DFT results

monoclinic hafnium(IV) oxide (space group P2_1/c), barium-fluorine pair (Ba_Hf–F_i), q = 0, S = 1/2, approximately C1 symmetry
functional: DD-PBE0 on HSE06 geometries
remark: a lower, rearranged state exists
net spin on all the Ba atoms: 0.04 electrons
net spin on all the F atoms: 0.00 electrons
net spin on all the Hf atoms: -0.03 electrons
net spin on all the O atoms: 0.99 electrons